Computed values

Task: estimate the HSE06 ΔSCF on r2SCAN+rVV10 geometries result for a surface O atom (bonded to H, and to Si of the adsorbate; donating an H bond to O; 0.2 Å above the adsorbate-free surface's top heavy atom) beside reacted SiHMe3 (split into C3H10OSi (with OH from the slab, with no bond to the surface) and H (on Si)) on Si0.5Ge0.5(100), with OH on each dimer's Si and H on its Ge, on alternate sides of the row (coverage 0.82 per nm²) (remark: its lab check passed, but had no case like this; one random arrangement of the alloy; other products may be lower).
Answer: O 1s BE (vs. E$_{vac}$ of the adsorbate-free surface, one-point calibration to experiment) 535.92 eV

Task: estimate the ωB97M-V without VV10//ωB97X-D3(BJ) result for gaseous La(allyl)3 (name: tris(allyl)lanthanum).
Answer: magnitude of the dipole moment 1.40 D

Q: What does transition-state theory on HSE06-D3(BJ)//r2SCAN+rVV10 give for the etch step (*Ge)(*GeH)2Ge(NH2) + HF(g) → (*Ge)(*GeH)GeF(NH2) + *GeH2 (HF breaking the Ge-Ge chain bond) on slab of Ge(110) whose top-layer atoms are each capped with one H (periodic slab with a lateral area of 1.36 nm²) (remark: r2SCAN+rVV10 missed its lab check on barriers)?
A: The log10 of the reaction rate per free site in s⁻¹ from the gas phase at 1 Torr and 25 °C is -28.5, the log10 of the reaction rate per free site in s⁻¹ from the gas phase at 1 Torr and 250 °C is -15.2, the log10 of the reaction rate per free site in s⁻¹ from the gas phase at 1 Torr and 600 °C is -8.0, the log10 of the elementary-step rate constant in s⁻¹ from the adsorbed state at T = 25 °C is -27.6, the log10 of the elementary-step rate constant in s⁻¹ from the adsorbed state at T = 250 °C is -10.4 and the log10 of the elementary-step rate constant in s⁻¹ from the adsorbed state at T = 600 °C is -1.1.

Q: What does CCSD(T)//ωB97X-D3(BJ) give for the gas-phase dissociative electron attachment e⁻ + AlMe2(NHtBu) → AlMe2⁻ + NHtBu (remark: not checked against measurements)?
A: The thermochemical threshold at 0 K is 3.46 eV.

Q: What does rev-vdW-DF2 give for the surface reaction CNH_ads → CN_ads + H_ads on RuAl(110), Al/Ru termination (remark: this method missed its lab check)?
A: The transition-state energy relative to the adsorbed reactant is 0.61 eV.

Q: What does r2SCAN on HSE06 geometries give for C$_\text{O}$–C$_\text{O}$ in monoclinic zirconium(IV) oxide (P2$_1$/c) (charge +1, spin 1/2, on the O site with 3 Zr at a mean 2.09 Å and the O site with 3 Zr at a mean 2.09 Å, about C1 symmetry, nucleus: O with 4 Zr at 2.16 to 2.28 Å, 2.97 Å from the atom with the most spin)?
A: The C$_Q$(¹⁷O) is 0.49 MHz and the spin density integrated over the atom's Voronoi cell is 0.024 electrons.

Q: What does r²SCAN give for S diffusion along the coincidence interface of Cu(111) with Al-terminated wurtzite AlN(0001) (13:9 surface unit cells, twist angle 13.9°, in-plane strain in AlN of -2.2% and -2.2%) (remark: this method missed its lab check; an idealized interface)?
A: The ΔE$_{sub}$ of S relative to the most stable S state there is 0.00 eV, the excess energy of the S_Cu–V_Cu defect complex over the most favorable S state there is 0.68 eV and the energy penalty for S as an interstitial or interstitialcy relative to its most stable state there is 1.47 eV.

Q: What does PBE0-D3(BJ)//ωB97X-D3(BJ) give for the gas-phase dissociative electron attachment e⁻ + PdCpH → PdCp + H⁻ (remark: not checked against measurements; a structure keeps a stray imaginary mode)?
A: The thermochemical threshold at 0 K is 1.80 eV.

Q: What does r²SCAN give for tetragonal ZrO$_2$:Sn (P42/nmc, Sn at 6.25% of cations) (in-plane cell vectors of the polar phase's (111) plane scaled by -2% biaxial strain, own orientation of lowest energy, one special quasi-random Zr$_{30}$Sn$_2$O$_{64}$ cell) (remark: not checked against measurements; the tetragonal cell has distorted in this method)?
A: The shortest pseudocubic lattice parameter is 5.124 Å, the middle pseudocubic lattice parameter is 5.131 Å and the longest edge of the pseudocubic cell is 5.314 Å.

Task: estimate the r2SCAN+rVV10 result for Sc- and V-codoped o-ZrO$_2$ (Pca2₁), Sc at 6.25% and V at 6.25% of the cation sublattice (zero pressure, single Zr$_{28}$Sc$_2$V$_2$O$_{64}$ SQS realization, uniform (no nucleation or domain walls) switching through the tetragonal phase) (remark: this method missed its lab check; the path passes a structure below both polar states; real films switch at far lower fields).
Answer: forward intrinsic coercive field (maximum-slope estimate from the switching path) 8.5 MV/cm and backward-switching intrinsic E$_c$, from the steepest gradient of the energy–polarization path 8.3 MV/cm

Task: estimate the r²SCAN result for a Zn atom (bonded to 4 O; 3.58 Å from the defect) at an O vacancy holding one H (charge -1; as H on metal; the missing O was bonded to 1 In and 3 Zn; nearest metals Zn at 1.6 Å, Zn at 1.9 Å, In at 2.1 Å, Zn at 2.5 Å and Zn at 3.1 Å) in amorphous indium zinc oxide with an atomic In:Zn ratio of 1:5 (remark: not checked against measurements; a learned potential made the glass; it may ionize in a larger cell; metals trap two of the electrons, and in HSE06 such forms are almost never as stable as charge +1; without the cell's charged background, about 0.2 eV higher per unit of positive charge; with the core hole its sign may differ).
Answer: initial-state Zn 1s core-level binding energy shift relative to the Zn average in the defect-free film 0.20 eV and initial-state Zn 1s core-level shift (CLS) from the same atom's binding energy in the pristine structure -0.09 eV

Q: What does r2SCAN+rVV10 give for an N atom (bonded to P and 3 In of the surface) of reacted NF3 (split into N (on In and P), 2 × F (on P) and F (on In)) on bare (110) face of InP (coverage 0.68 × 10¹⁴ cm⁻²) (remark: other products may be lower)?
A: The N–P bond length to the surface is 1.66 Å, the distance from N to the nearest surface In atom is 2.23 Å, the longest N–In bond length to the surface is 2.43 Å and the Δz above the uppermost heavy atom of the adsorbate-free surface is -0.7 Å.

Task: estimate the DD-r2SCAN result for C$_\text{N}$–C$_\text{N}$ in wurtzite aluminium nitride (P6$_3$mc) (most stable configuration of each charge state) (remark: not checked against measurements).
Answer: V$_{rel}$ (q = -1, E$_F$ = VBM) 7.8 Å³, defect relaxation volume in charge state -1 at E$_F$ = E$_{CBM}$ 0.8 Å³, ∂E^f/∂ε$_{biax}$, (001) plane, tensile ε > 0, q = -1, E$_F$ = VBM -329 meV/%, strain sensitivity of the defect formation energy under [100] uniaxial tensile stress, signed minimum over orientations (q = -1, Fermi level at VBM) -124 meV/% and upper limit over orientations of the formation energy vs. tensile strain slope, uniaxial stress along [100], charge -1, Fermi energy at the valence band edge -113 meV/%

Q: What does HSE06 ΔSCF on r2SCAN geometries give for Ge on Si's site next to a vacancy of N in beta-Si3N4 (P63/m) (charge +3, on the N site with 3 Si at 1.73 Å, atom: Si with 3 N at 1.66 Å, 2.4 Å from the defect) (remark: such values missed their lab check; the frozen core may make Si's shifts 10 to 20% too large)?
A: The change in silicon 2p binding energy from its perfect-crystal value is 2.24 eV.

Task: estimate the ωB97M-V//ωB97X-D3(BJ) result for the gas-phase dissociative ionization e⁻ + CoCp(py) → CoCp + pyridine⁺ + 2 e⁻ (py: pyridine) (remark: not checked against measurements).
Answer: thermochemical threshold at 0 K 10.49 eV

Task: estimate the r²SCAN result for a N$_\text{i}$ center in zinc blende gallium monoarsenide (F$\bar{4}$3m) (charge +1, Cs symmetry, local vibrational mode: the highest of 3, mainly a stretch of Ga-N) (remark: the structure may be metastable in r2SCAN).
Answer: ν$_{harm}$(¹⁵N) − ν$_{harm}$(¹⁴N) for isotopic substitution of the defect N -20.8 cm^-1